r²SCAN+D3(BJ) predicts that Ag at the Cd position (next to 4 S) in tetragonal Mg2Cd3S4Te (#119) (1-in-15 replacement) (remark: doubtful: it includes the strain energy of another functional's geometry) has a substitutional energy of 2.12 eV. HSE predicts that F at the O position (site 1 of 3) in orthorhombic SrGa2O4 (#40) (1-in-24 replacement) has a substitutional energy of 1.35 eV. SevenNet-0 (machine-learned potential) gives Cl at the I position in cubic Rb3OI (#221) (1-in-7 replacement) a substitutional energy of -0.54 eV. MACE-MPA-0 (machine-learned potential) predicts that Zn at the Sc position in rock-salt ScSe (#225) (1-in-16 replacement) has a substitutional energy of 2.29 eV. r²SCAN gives Rh at the In position in delafossite AgInO2 (1-in-7 replacement) a substitutional energy of 2.17 eV. r²SCAN gives S at the F position in tetragonal BaSrAg2Te2F2 (#99) (1-in-8 replacement) a substitutional energy of 4.86 eV. optB88-vdW predicts that Fe at the Ni position in trigonal PdCo2NiGe2 (#156) (1-in-6 replacement) (remark: doubtful: it includes the strain energy of another functional's geometry) has a substitutional energy of 0.63 eV. r²SCAN predicts that Mn at the Cu position (next to 8 Al and 4 Cu) in tetragonal AgCu2Al4 (#107) (1-in-10 replacement) has a substitutional energy of -0.06 eV. r²SCAN+rVV10 predicts that Cd substituting for Ag in BaAgSb (P63/mmc) (1 in 8) has a substitutional energy of 0.57 eV. HSE gives Se at the Bi position in tetragonal RbMgBi (#129) (1-in-8 replacement) (remark: doubtful: it includes the strain energy of another functional's geometry) a substitutional energy of -0.55 eV. rVV10 predicts that V substituting for Zr (site 1 of 2) in Hf3Zr2Se6Te4 (P3m1) (1 in 6) has a substitutional energy of 2.17 eV. GGA-PBEsol predicts that Ge at the Ga position (next to 6 Ga, 3 Rh, 4 Ru and 1 Sc) in rhombohedral ScRu2RhGa4 (#166) (1-in-16 replacement) has a substitutional energy of 0.26 eV. r²SCAN predicts that Bi at the Ti position in monoclinic TiAu4 (#12) (1-in-6 replacement) has a substitutional energy of 2.46 eV. r²SCAN+rVV10 predicts that Co substituting for Fe in Zr2Nb3Fe (R-3m) (1 in 4) has a substitutional energy of -0.36 eV. DFT-LDA gives Nb at the Sc position (site 1 of 2) in hexagonal Sc4InSnC2 (#187) (1-in-16 replacement) (remark: doubtful: it includes the strain energy of another functional's geometry) a substitutional energy of 0.00 eV. PET-OMat-S (machine-learned potential) predicts that P substituting for C (next to 3 Nb and 3 W) in Ta3Nb3W2C4 (P3m1) (1 in 16) has a substitutional energy of 1.55 eV. r²SCAN+SOC predicts that Mg substituting for Au in FrAu3Se2 (P-3m1) (1 in 18) has a substitutional energy of -0.02 eV. MACE-MPA-0 (machine-learned potential) predicts that Ga substituting for Sn in La4SnSb2 (I-42d) (1 in 4) has a substitutional energy of 0.70 eV. SevenNet-l3i5 (machine-learned potential) gives Zn at the Ga position (site 1 of 3) in monoclinic GaAlAsSb (#8) (1-in-9 replacement) a substitutional energy of -0.06 eV. r²SCAN gives S substituting for As (site 1 of 4) in CdAl4As4Se (R3m) (1 in 16) a substitutional energy of 0.43 eV. GGA-PBEsol gives Ru at the vanadium position in hexagonal V2GaC (#194) (1-in-16 replacement) a substitutional energy of 1.43 eV. r²SCAN gives Hf at the Zr position (13-fold site) in tetragonal Zr3AgZn2 (#123) (1-in-12 replacement) (remark: doubtful: it includes the strain energy of another functional's geometry) a substitutional energy of 0.16 eV. vdW-DF3-opt2 predicts that Ga at the Au position (next to 4 Ag and 8 Au) in tetragonal Au5Ag4 (#139) (1-in-15 replacement) (remark: doubtful: it includes the strain energy of another functional's geometry) has a substitutional energy of -0.09 eV. GGA-PBEsol gives N at the O position (next to 4 In) in hexagonal In3AlO6 (#187) (1-in-18 replacement) a substitutional energy of 5.05 eV.